DFT results

## α-Ga2O3 [R-3c], -1.2% biaxial strain in the (10-10) plane
GFN1-xTB (tight binding) results
energy relative to the unstrained cell: 1.842 meV/atom
mean in-plane stress, positive in tension: -2.454 GPa

## Ba2LaRuO6 [R-3], +3% uniaxial strain along [0001], other dimensions held
mBJ results
magnetic moment: 0.3 μB per atom

## Sr3Mg2Ag2P4 [P-3m1]
r²SCAN results
elastic Debye temperature: 364.6 K

## rhombohedral PbSn4Se5 [R-3m]
PET-MAD-S 1.6 (machine-learned potential) results
formation energy: -0.5 eV per atom

## WSn2S5Se [Cm]
r2SCAN+rVV10 results
calculated band gap: 0.0 eV

## trigonal SnZrMoSe6 [P3m1]
optB88-vdW results
density of states within about 0.2 eV of the Fermi level: 0.284 states/eV per atom

## Ge3Si [P21/m]
Tersoff (force field) results
lowest optical phonon at the zone centre (negative if imaginary): 108.0 cm⁻¹

## tetragonal Au4Cu3Li [I4/mmm]
GGA-PBEsol results
density: 14.38 g/cm³
mean distance to the nearest neighbour: 2.679 Å
mean distance from the Li site to its 12 nearest neighbours: 2.725 Å

## rhombohedral manganese silicon nitride [R-3m], fixed MnCN2 cell
r²SCAN results
mean distance to the nearest neighbour: 1.730 Å
mean distance from the Si site to its 2 nearest neighbours: 1.619 Å

## cubic SrCaOsH6 [F-43m]
GGA-PBEsol results
remark: without LO-TO splitting
highest zone-center phonon: 1915 cm⁻¹

## Ti3Pd2PtGe2Si [Amm2], +3% uniaxial strain along [001]
PET-OMat-S (machine-learned potential) results
energy relative to the unstrained cell: 6.406 meV/atom
uniaxial stress, positive in tension: 4.443 GPa

## trigonal BaNiO2 [P3121], 120° magnetic order
HSE06 results
calculated band gap: 2.7 eV